First-principles data

Task: estimate the DFT (r2SCAN) result for a neutral Pd vacancy (next to 8 Au and 4 Bi) in Pd3Au4Bi in I4/mmm (32-atom cell, from the pure elements).
Answer: E$_{form}$ 0.3 eV

Q: What does SOGGA give for a neutral H interstitial in In2Ga2P3As in R3m (48-atom cell) (remark: doubtful: the moment doesn't fit the electron count, so bands are partly filled on this k-mesh)?
A: The total spin moment m$_s$ of the cell is 0.500 μ_B and the highest spin magnetic moment among all atomic sites is 0.076 μ_B.

Task: estimate the DFT-PBEsol result for monoclinic ordered YAgSe$_{0.75}$S$_{0.25}$Te in Cm.
Answer: volume 26 Å³/atom

Task: estimate the TM result for the (100) surface of SrIrPdGa2 in P4/nmm (8.7 Å film) (remark: doubtful: it includes the strain energy of another functional's geometry).
Answer: surface energy per unit area 1.3 J m⁻²

Q: What does DFT (r2SCAN) give for the monoclinic AuIn$_8$Bi$_2$(001) surface in C2/m (14.5 Å slab)?
A: The E$_{vac}$ − E$_F$ is 4.0 eV.

Task: estimate the DFT-PBEsol result for orthorhombic ordered Mg$_{0.4}$Cd$_{0.4}$Zn$_{0.2}$S in Imm2.
Answer: hole effective mass (harmonic mean over directions) 0.506 m₀, modulus of rigidity (Hill average) 19.90 GPa, isotropic Young's modulus in the Voigt–Reuss–Hill (VRH) scheme 53.99 GPa, ν$_H$ 0.356 and v$_L$ (polycrystal) 4.939 km/s

Q: What does hybrid DFT (HSE06) give for substitutional Br on the S site (site 2 of 3) in orthorhombic NaAlP$_2$S$_6$ in Fdd2 (1 out of 24)?
A: The unit-cell edge length a is 8.180 Å, the lattice constant b is 11.19 Å, the lattice constant c is 21.16 Å and the per-atom volume change ΔV/V$_0$ is 1.069 %.

Q: What does DFT (r2SCAN) give for hexagonal Ni$_3$Fe in P6$_3$/mmc?
A: The DOS within ~0.2 eV of E$_F$ is 0.648 states/eV per atom, the spin polarisation near the Fermi level is -60.06 % and the highest spin magnetic moment among all atomic sites is 3.188 μ_B.
Experimentally, Ni3Fe (Cu3Au type, Pm-3m) has an ordered moment of 2.99 μB (for Fe, ordered state).